DFT results

1. elementary step CH₃OH* + F* → CH₃O* + HF* on Mo(321): rev-vdW-DF2 (remark: not checked against measurements) energy of reaction with all species adsorbed separately 0.40 eV